First-principles data

When a (0001)-oriented TiZn6 surface (R-3m) (thickness t = 6.9 Å) is calculated with LDA (remark: doubtful: it includes the strain energy of another functional's geometry), the E_surf is 1.65 J/m2.